{"compound": "rhombohedral ordered In0.4Ga0.4Al0.2As", "space_group": "R3m, rhombohedral", "system": "neutral Al_In defect (site 1 of 2), 40-site supercell", "method": "HSE06", "computed largest spacing between adjacent energy levels near the Fermi level [eV]": 0.645, "computed gap between the highest occupied and lowest unoccupied levels [eV]": 0.645}
{"compound": "Hg2Zn3S4Se", "space_group": "Imm2", "system": "(010) surface, 5.9 Å film", "method": "LDA", "ionization energy [eV]": 5.37}
{"compound": "LaNbO4", "space_group": "I41/a", "system": "(001) surface, 8.8 Å film", "method": "LDA", "remark": "doubtful: it includes the strain energy of another functional's geometry", "specific surface energy [J/m2]": 0.91}
{"compound": "monoclinic Ce2Cu3Zn", "space_group": "Cm, monoclinic", "method": "MACE-MPA-0 (machine-learned potential)", "ΔEf [eV/atom]": -0.19}
{"compound": "RbO3", "space_group": "I4/mcm", "method": "PBE+D3(BJ)", "computed energy gap [eV]": 0.00}
{"compound": "orthorhombic YSc2In2N5", "space_group": "Imm2, orthorhombic", "system": "(010) face, 9.2 Å thin film", "method": "PW91", "computed energy gap [eV]": 1.01}
{"compound": "hexagonal InAlO3", "space_group": "P6_3/mmc, hexagonal", "system": "(10-10) face, 8.5 Å thin film", "method": "PBE+D3(BJ)", "remark": "doubtful: it includes the strain energy of another functional's geometry", "specific surface energy [J/m2]": 1.20}
{"compound": "C54 TiSi2", "system": "substitutional vanadium on the Ti site, 8.33% V substitution", "method": "r²SCAN", "lattice constant a [Å]": 4.767, "length of lattice vector b [Å]": 8.205, "c-axis lattice parameter [Å]": 8.500, "mean distance between the dopant and its 10 nearest neighbours [Å]": 2.635, "per-atom volume change ΔV/V0 [%]": -0.999}
{"compound": "tetragonal ZrTi3VN5", "space_group": "I4mm, tetragonal", "system": "(110) face, 6.5 Å thin film", "method": "GGA-PBE", "mean distance to the closest neighbouring atom [Å]": 2.049, "separation of the film's two opposite outermost atomic planes [Å]": 4.630, "minimum interatomic distance [Å]": 1.902}
{"compound": "orthorhombic ordered Hf0.25Zr0.75O2", "space_group": "Amm2, orthorhombic", "system": "neutral Zr_i defect, 24-atom simulation cell, with respect to the elemental phases", "method": "SevenNet-0 (machine-learned potential)", "formation energy [eV]": 4.12}
{"compound": "orthorhombic LaYRe4Si2C2", "space_group": "Amm2, orthorhombic", "method": "GGA-PBE", "average bond length from La to its 4 closest atoms [Å]": 2.803}
{"compound": "rhombohedral ordered In0.2Al0.8P0.6As0.4", "space_group": "R3m, rhombohedral", "system": "(11-20) face, 6.0 Å thin film", "method": "GGA-PBE", "specific surface energy [J/m2]": 0.76}
{"compound": "orthorhombic TiNbSi4", "space_group": "F222, orthorhombic", "system": "(110) face, 4.1 Å thin film", "method": "GGA-PBE", "remark": "doubtful: it includes the strain energy of another functional's geometry", "specific surface energy [J/m2]": 1.92}
{"compound": "monoclinic SiO2", "space_group": "Cc, monoclinic", "system": "(010) face, 4.4 Å thin film", "method": "SevenNet-0 (machine-learned potential)", "specific surface energy [J/m2]": 0.53, "experiment": "SiO2 (phase not stated): mean surface energy = 0.287 J/m² (surface free energy in vacuo)"}
{"compound": "trigonal Ga2AlSb3", "space_group": "P3m1, trigonal", "system": "Si_Al defect, 1 out of 4", "method": "GGA-PBE", "lattice constant a [Å]": 4.422, "c-axis lattice parameter [Å]": 10.72, "mean distance between the dopant and its 4 nearest neighbours [Å]": 2.677, "per-atom volume change ΔV/V0 [%]": 0.577}
{"compound": "YCl", "system": "I_Cl defect in a sheet, 1 out of 18", "method": "AM05", "remark": "doubtful", "E_vac − EF [eV]": 4.62}
{"compound": "orthorhombic CoNiAl2", "space_group": "Pmm2, orthorhombic", "method": "GGA-PBE", "ΔEf [eV/atom]": -0.35}
{"compound": "trigonal CdHg2S3", "space_group": "P3m1, trigonal", "system": "(11-20) face, 8.3 Å thin film", "method": "Stillinger-Weber (force field)", "specific surface energy [J/m2]": 0.75}
{"compound": "hexagonal CuSe", "space_group": "P6_3/mmc, hexagonal", "system": "(10-10) face, 13.4 Å thin film", "method": "GGA-PBE", "DOS near EF (about ±0.2 eV) [states/eV per atom]": 0.690}
{"compound": "Tl2O", "system": "neutral V_Tl defect in a sheet, 36-site supercell", "method": "HSE06", "remark": "doubtful", "net spin magnetic moment per cell [μ_B]": 1}
{"compound": "trigonal TiMoS2Te2", "space_group": "P3m1, trigonal", "method": "rev-vdW-DF2", "lattice constant a [Å]": 3.430, "c-axis lattice parameter [Å]": 13.05}
{"compound": "HgTe", "system": "(110) film, about 14 Å thick, with S for the outermost Te", "method": "GGA-PBE", "E_vac − EF [eV]": 5.25}
{"compound": "CdHgTe2", "space_group": "P3m1", "method": "r²SCAN", "ΔEf [eV/atom]": -0.37}
{"compound": "orthorhombic ordered Cd0.75Hg0.25S", "space_group": "Amm2, orthorhombic", "system": "Ag_Hg defect, 1 out of 4", "method": "r²SCAN", "remark": "doubtful", "substitutional energy [eV]": 0.99}